First-principles data

| formula | system | theory | remark | distance of closest approach at 1 eV [Å] | distance of closest approach at 3 eV [Å] | distance of closest approach at 10 eV [Å] | distance of closest approach at 30 eV [Å] | distance of closest approach at 100 eV [Å] |
|---|---|---|---|---|---|---|---|---|
| isolated Sb⁰–Tl⁰ atom pair | lowest electronic state found, head-on collision, by centre-of-mass energy | scalar-relativistic PBE0 | not checked against measurements; lacks spin-orbit coupling, which matters here | 2.186 | 2.040 | 1.810 | 1.565 | 1.285 |